Simulation summary

We ran r2SCAN meta-GGA on Y<sub>2</sub>Co<sub>3</sub>Ge in R-3m and found that its E<sub>form</sub> is -0.22 eV atom⁻¹. We ran OFR2 on Co<sub>5</sub>Al<sub>3</sub> in Im-3m and found that its E<sub>form</sub> is -0.41 eV atom⁻¹. We ran DFT-LDA on Mn2YBiO6 in R3 (remark: doubtful: it includes the strain energy of another functional's geometry) and found that its E<sub>form</sub> is -2.21 eV atom⁻¹. When NiAlSn in F-43m is calculated with r²SCAN+rVV10, the E<sub>form</sub> is -0.36 eV atom⁻¹. We ran r2SCAN meta-GGA on CdHg4S5 in I-4 and found that its E<sub>form</sub> is -0.35 eV atom⁻¹. We ran HSE06 hybrid DFT on MgAu<sub>3</sub>In<sub>2</sub> in P-3m1 (remark: doubtful: it includes the strain energy of another functional's geometry) and found that its E<sub>form</sub> is -0.28 eV atom⁻¹. We ran TPSS on CsRbLi4Br6 in C2/m (remark: doubtful: it includes the strain energy of another functional's geometry) and found that its E<sub>form</sub> is -1.72 eV atom⁻¹. When LiNbPtCd in F-43m is calculated with DFT-LDA, the E<sub>form</sub> is -0.38 eV atom⁻¹. When GaPSiSe in P3m1 is calculated with r²SCAN+rVV10, the E<sub>form</sub> is -0.38 eV atom⁻¹. When In<sub>2</sub>B<sub>4</sub>N<sub>3</sub>P<sub>3</sub> in C222 is calculated with DFT-LDA, the E<sub>form</sub> is -0.20 eV atom⁻¹. We ran HSE06 hybrid DFT on La2Au3Cu in Pmm2 (remark: doubtful: it includes the strain energy of another functional's geometry) and found that its E<sub>form</sub> is -0.70 eV atom⁻¹. When CsKFeGeTe4 in I222 is calculated with r2SCAN meta-GGA, the E<sub>form</sub> is -0.59 eV atom⁻¹. When Ca2HfS4 in I4/mmm is calculated with DFT (PBEsol), the E<sub>form</sub> is -1.71 eV atom⁻¹. We ran HSE06 hybrid DFT on Ti<sub>6</sub>P in P-31m and found that its E<sub>form</sub> is -0.30 eV atom⁻¹. We ran HSE06 hybrid DFT on SrCd<sub>2</sub>Al<sub>3</sub> in P6/mmm (remark: doubtful: it includes the strain energy of another functional's geometry) and found that its E<sub>form</sub> is -0.11 eV atom⁻¹. We ran PET-MAD-S 1.6 (machine-learned potential) on MgPbSeS in I4<sub>1</sub>md and found that its E<sub>form</sub> is -1.04 eV atom⁻¹.